Computed values

DFT-r2SCAN run on amorphous Ga-Zn oxide (Ga:Zn = 1:1), Ga atom (bonded to 4 O; 3.06 Å from the defect) at interstitial H (charge -1; as a hydroxyl; nearest metals Ga at 2.4 Å, Zn at 2.4 Å, Ga at 2.7 Å, Ga at 2.8 Å and Ga at 2.8 Å) (remark: such values missed their lab check; a learned potential made the glass; metals trap two of the electrons, and in HSE06 such forms are almost never as stable as charge +1; includes a lasting rearrangement of the glass) finished: ⁷¹Ga quadrupolar coupling constant C_Q = 15.8 MHz, electric field gradient asymmetry parameter = 0.52
LAK on r²SCAN geometries run on a-InGaZnO4 (cooling rate 270 K/ps), Ga atom (bonded to 4 O; 3.40 Å from the defect) at an O vacancy (charge +2; the missing O was bonded to 1 In, 1 Ga and 2 Zn; nearest metals Ga at 2.2 Å, In at 2.4 Å, Zn at 2.7 Å, Zn at 2.9 Å and Ga at 3.3 Å) (remark: such values missed their lab check; a learned potential made the glass) finished: ⁷¹Ga quadrupolar coupling constant C_Q = 19.5 MHz
r²SCAN with semicore states run on amorphous In-Ga-Zn-O (In:Ga:Zn = 1:3:2), Ga atom (bonded to 4 O at 1.81 to 1.91 Å), defect-free, quenched sample 1 (remark: such values missed their lab check; a learned potential made the glass) finished: ⁷¹Ga quadrupolar coupling constant C_Q = -24.1 MHz
DFT-r2SCAN run on Ga2O3 in the amorphous phase, Ga atom (bonded to 5 O at 1.87 to 2.17 Å), defect-free, quenched sample 4 (remark: such values missed their lab check; a learned potential made the glass) finished: ⁷¹Ga quadrupolar coupling constant C_Q = -19.6 MHz, electric field gradient asymmetry parameter = 0.61
DFT-r2SCAN run on amorphous In-Ga-Zn-O (In:Ga:Zn = 2:2:1), Ga atom (bonded to 4 O; 3.46 Å from the defect) at interstitial H (charge +1; as a hydroxyl; nearest metals Zn at 2.4 Å, Zn at 2.4 Å, In at 2.7 Å, In at 3.4 Å and Ga at 3.5 Å) (remark: such values missed their lab check; a learned potential made the glass) finished: ⁷¹Ga quadrupolar coupling constant C_Q = -21.3 MHz, electric field gradient asymmetry parameter = 0.11
HSE06 on r²SCAN geometries run on amorphous In-Ga-Zn oxide (In:Ga:Zn = 1:4:1), Ga atom (with a share of the trapped electrons; neighbours O at 1.89, 1.90 and 1.93 Å; nearest metal In at 2.61 Å; 1.55 Å from the defect) at an O vacancy (charge 0; the missing O was bonded to 1 In and 2 Ga; nearest metals In at 1.1 Å, Ga at 1.5 Å, Ga at 3.2 Å, Ga at 3.3 Å and Ga at 3.4 Å) (remark: such values missed their lab check; a learned potential made the glass; includes a lasting rearrangement of the glass) finished: ⁷¹Ga quadrupolar coupling constant C_Q = -12.1 MHz, electric field gradient asymmetry parameter = 0.31